According to PBE0-D3(BJ), the gas-phase reaction ZrCl3(iPr-amd) → ZrCl3 + iPr-amd (iPr-amd: N,N'-diisopropylacetamidinato) has a shortest Zr-N bond length to the leaving ligand in the reactant of 2.177 Å, a longest zirconium-nitrogen distance to the departing ligand in the reactant of 2.193 Å, a total Wiberg-Mayer bond index to the leaving ligand of 1.16, a net charge on the dissociating ligand in the undissociated reactant from Bader analysis of -0.52 e and an electronic dissociation energy to unrelaxed fragments of 544 kJ mol⁻¹.